Computed values

We ran PBEsol on 2H-YCuO2 and found that its frequency of the lowest Γ-point optical mode (negative values denote imaginary frequencies) is 37.52 cm-1, its one-third of the trace of the high-frequency dielectric tensor is 5.068, its n_∞ (orientational average) is 2.251 and its birefringence Δn (n_e − n_o) is -0.135.